{"formula": "α-quartz SiO2(10-10) with 7.6 vicinal silanols per nm²", "case": "band of the O-H stretch of hydrogen-bonded OH bonded to Si (3 modes per cell) at the reacting site before the step O-H* + HfCl4 → O-HfCl3* + HCl, 1.3 nm² cell", "xc": "r²SCAN+rVV10", "remark": "not checked against measurements", "absolute IR intensity A per cell (E-field perpendicular to the surface) [km/mol]": 1.6}